Computed values

According to r2SCAN, AlGaInYSb₄ [Pm] has a hole mass (harmonic mean over directions) of 0.735 m_e.

At the HSE06 level, In₂CuAgS₂Te₂ [C2] shows a hole mass (harmonic mean over directions) of 0.251 m_e.

At the LDA level, Cu2ZnSiSe2Te2 [C2] shows a hole mass (harmonic mean over directions) of 0.172 m_e.

According to LDA, RuSn₄P₄ [P1] has a hole mass (harmonic mean over directions) of 0.948 m_e.

At the r2SCAN level, CdGaAlSe3Te [P1] shows a hole mass (harmonic mean over directions) of 0.425 m_e.

At the vdW-DF2 level, Na2YSbO4 [P2/m] shows a hole mass (harmonic mean over directions) of 1.087 m_e, a shear modulus (Hill average) of 43.39 GPa, a Young's modulus (Hill average) of 109.3 GPa, a Poisson's ratio (Hill average) of 0.259 and a longitudinal speed of sound in a polycrystal of 5.463 km/s.

At the PBEsol level, Cd₅OS₄ [I4̄m2] shows a hole mass (harmonic mean over directions) of 0.244 m_e, a shear modulus (Hill average) of 16.54 GPa, a Young's modulus (Hill average) of 45.88 GPa, an elastic constant C11 of 101.8 GPa and an elastic constant C12 of 48.46 GPa.

At the PBEsol level, InPtZrLi [F4̄3m] shows a hole mass (harmonic mean over directions) of 0.742 m_e, a shear modulus (Hill average) of 69.91 GPa, a Young's modulus (Hill average) of 178.7 GPa, an elastic constant C11 of 189.0 GPa and an elastic constant C12 of 106.5 GPa.

At the AM05 level, Hg₄Cd₂SeS₅ [Cm] (remark: doubtful: the gap is so narrow that the bands may be inverted) shows a hole mass (harmonic mean over directions) of 0.117 m_e.

According to LDA, InScLaN₃ [Imm2] (remark: doubtful: the gap is so narrow that the bands may be inverted) has a hole mass (harmonic mean over directions) of 0.625 m_e.

According to MVS, SnPdYLi [F4̄3m] (remark: doubtful: the gap is so narrow that the bands may be inverted) has a hole mass (harmonic mean over directions) of 0.195 m_e.

At the mBEEF level, MgCd2HgS4 [I-42m] shows a hole mass (harmonic mean over directions) of 0.594 m_e.

At the LAK level, RbAsTe₂ [R3m] shows a hole mass (harmonic mean over directions) of 0.945 m_e.

According to LDA, NaC₂O₂ [C2/m] has a hole mass (harmonic mean over directions) of 2.678 m_e.

According to HLE17, Rb2TeBr4 [I4/mmm] (remark: doubtful) has a hole mass (harmonic mean over directions) of 9.209 m_e.

At the PBEsol level, TlIn4I5 [Immm] (remark: doubtful) shows a hole mass (harmonic mean over directions) of 0.217 m_e.

According to r2SCAN, SrSe3 [Pc] has a hole mass (harmonic mean over directions) of 0.487 m_e, a shear modulus (Hill average) of 12.79 GPa, a Young's modulus (Hill average) of 33.70 GPa, a Poisson's ratio (Hill average) of 0.317 and a longitudinal speed of sound in a polycrystal of 3.211 km/s.

At the LDA level, Bi₂SSeTe [P2₁/m] (remark: doubtful: the gap is so narrow that the bands may be inverted) shows a hole mass (harmonic mean over directions) of 0.205 m_e.

According to HSE06, InVO₃ [R3̄] has a hole mass (harmonic mean over directions) of 3.030 m_e and a largest spin moment on one atom of 1.666 μB.

According to PBEsol, ordered Mg₀.₅Zn₁.₅SiO₄ [Cm] has a hole mass (harmonic mean over directions) of 1.221 m_e and a highest zone-centre vibration of the computed cell of 815.7 cm⁻¹.

At the r2SCAN+D3(BJ)-ATM level, SnBaS₃ [R3̄c] shows a hole mass (harmonic mean over directions) of 0.769 m_e.

According to optB88-vdW, NaICl₂ [P6₃/mmc] has a hole mass (harmonic mean over directions) of 1.252 m_e.

At the PBEsol level, ordered CuGa₀.₅Al₀.₅Te₂ [I4̄] shows a hole mass (harmonic mean over directions) of 0.175 m_e.

According to LDA, BeMgGe₂P₄ [I4̄] has a hole mass (harmonic mean over directions) of 0.278 m_e.